- Rb2SeI4 (I4/mmm): optB88-vdW directionally averaged hole effective mass (harmonic mean) 3.642 m₀, polycrystalline shear modulus in the Voigt-Reuss-Hill approximation 6.17 GPa, E_VRH 15.57 GPa, C11 24.32 GPa, C12 6.24 GPa
- Hf2Ti2N4SO (Amm2, orthorhombic): SCAN+rVV10 directionally averaged hole effective mass (harmonic mean) 0.598 m₀
- MgZn5Te2Se4 (Cm): DFT (r2SCAN) directionally averaged hole effective mass (harmonic mean) 0.393 m₀, highest zone-center phonon frequency of the computed cell 319.7 cm^-1
- RaSrPd2O6 (P3m1, trigonal): DFT-PBEsol directionally averaged hole effective mass (harmonic mean) 2.885 m₀, polycrystalline shear modulus in the Voigt-Reuss-Hill approximation 17.22 GPa, E_VRH 47.52 GPa, highest zone-center phonon frequency of the computed cell 611.9 cm^-1, isotropic Poisson ratio (VRH) 0.380
- CuScAl4O8 (R3m): TM (remark: doubtful) directionally averaged hole effective mass (harmonic mean) 5.151 m₀
- BaAlGaO4 (Cc, monoclinic): r2SCAN+D4 directionally averaged hole effective mass (harmonic mean) 1.670 m₀, highest zone-center phonon frequency of the computed cell 897.7 cm^-1, excess enthalpy over a mechanical mixture of Ama2 BaAl2O4 and Ama2 BaGa2O4 4.117 meV/atom
- In2PAs (I-42d): rSCAN directionally averaged hole effective mass (harmonic mean) 0.095 m₀
- ordered ScSBr0.5I0.5 (Pmm2, orthorhombic): DFT (LDA) directionally averaged hole effective mass (harmonic mean) 0.433 m₀